With DFT-r2SCAN, we obtain for lanthanum yttrium indium oxide (LaYIn2O6) (P3m1, no. 156) (at 9 GPa) a lattice constant a of 3.616 Å, a lattice constant c of 11.34 Å, a density of 7.157 g/cm³ and a mean distance to the nearest neighbour of 2.236 Å.

With DFT-PBE, we obtain for intermetallic Pr11Cr4In9 (Cmmm, no. 65) a lattice constant a of 15.10 Å, a lattice constant b of 22.64 Å and a lattice constant c of 3.892 Å.

Calculations on hafnium niobium titanium carbide (HfNb2TiC4) (C2/m, no. 12) with DFT-r2SCAN yield a lattice constant a of 10.53 Å, a lattice constant b of 3.170 Å, a lattice constant c of 5.490 Å, a density of 8.468 g/cm³, a mean distance to the nearest neighbour of 2.215 Å and a β of the conventional cell of 100.0 °.

With DFT-PBEsol, we obtain for Cd2ZnSeTe2 (P3m1, no. 156) ((0001) plane strained biaxially by -0.75%) a lattice constant a of 4.361 Å, a lattice constant c of 10.86 Å, a density of 5.798 g/cm³, a mean distance to the nearest neighbour of 2.634 Å, a shortest distance from Zn to its first shell of neighbours of 2.622 Å and a longest distance from Zn to its first shell of neighbours of 2.651 Å.

Calculations on hexagonal CrSi2 ((0001) plane strained biaxially by -0.75%) with DFT-PBE yield a lattice constant a of 4.380 Å, a lattice constant c of 6.397 Å, a density of 5.070 g/cm³, a mean distance to the nearest neighbour of 2.478 Å, a shortest distance from Cr to its first shell of neighbours of 2.480 Å and a longest distance from Cr to its first shell of neighbours of 2.533 Å. Measurements on unstrained CrSi2 (C40, P6222) find a density of 4910 kg/m³. Measurements on unstrained CrSi2 (γ hP9, P6222) find a = 4.42 Å.

With DFT-PBEsol, we obtain for Cu2SnSiO6 (R3) a lattice constant a of 5.068 Å, a lattice constant c of 13.56 Å, a density of 6.110 g/cm³ and a mean distance to the nearest neighbour of 1.877 Å.

With DFT-PBE, we obtain for copper tin germanide (Cu6SnGe) (Pmm2, no. 25) a lattice constant a of 4.283 Å, a lattice constant b of 5.539 Å, a lattice constant c of 4.669 Å, a density of 8.584 g/cm³, a mean distance to the nearest neighbour of 2.630 Å and a shortest distance from Cu to its first shell of neighbours of 2.607 Å.

Calculations on tungsten molybdenum telluride (WMo3Te8) (Imm2, no. 44) with rev-vdW-DF2 yield a lattice constant a of 3.535 Å, a lattice constant b of 28.14 Å, a lattice constant c of 6.123 Å, a density of 8.138 g/cm³, a mean distance to the nearest neighbour of 2.732 Å and a shortest distance from Mo to its first shell of neighbours of 2.731 Å.